DFT results

monoclinic Ag2Ga2TeSe3 (space group #5) was studied in r2SCAN meta-GGA, where its volume per atom equals 26.3 Å³/atom.

Within r2SCAN+rVV10, hexagonal scandium antimonide Sc5Sb3 (space group #193) (remark: the magnetic order is undecided) is found to have a maximum local magnetic moment of 0.35 Bohr magnetons, a magnetic polarization J of 0.08 T, a magnitude of the spin polarization at the Fermi level of 0.00 % and a magnetic energy difference ΔE = E_other − EFM (lowest-energy other order) of 2 meV per magnetic atom.

antimonselite (Sb2Se3) was studied in an optimally tuned hybrid (PBE-based), where its tuned short-range exact-exchange mixing parameter equals 23.3 % and its position variance ⟨r²⟩ − ⟨r⟩² of the tuning Wannier function equals 3.34 Å².

Within r2SCAN meta-GGA, rhombohedral intermetallic Sc2Cu17 (space group #166) is found to have a volume per atom of 12.9 Å³/atom.

tetragonal calcium tin telluride Ca3SnTe4 (space group #123) was studied in DFT (PBEsol), where its weighted surface energy of the Wulff shape equals 0.315 J m-2, its dominant facet family's share of the equilibrium crystal shape (ECS) area equals 65 %, its equilibrium crystal shape (ECS) flatness equals 1.07, its elongation of the Wulff shape equals 1, its sphericity of the Wulff shape equals 0.81 and its formation energy at a particle size of 5 nm equals -1.213 eV per atom.

Within r2SCAN meta-GGA, triclinic barium ruthenium vanadium oxide Ba12Ru3VO28 (space group #1) is found to have a calculated density of 5.69 g/cc, a decomposition energy (negative if stable) of 168 meV per atom and a cohesive energy Ec of 5.02 eV per atom.

Within r2SCAN+rVV10, triclinic intermetallic Ca3InSn3 (space group #2) is found to have a shear elastic modulus of 21 GPa and a Young modulus of 55 GPa.

monoclinic lithium bismuth bromide Li3BiBr6 (space group #12) was studied in HSE06 hybrid DFT, where its theoretical direct gap Eg^dir equals 4.11 eV.